With r2SCAN, we obtain for tetragonal BiInNi6 (space group P4/mmm, #123) a n(Bi 6s) per atom summed over filled states of 1.7, a Bi 6s-band center vs. EF (occupied states) of -12.13 eV, a n(Bi 6p) per atom summed over filled states of 3.4 and a Bi 6p-band center vs. EF (occupied states) of -5.04 eV.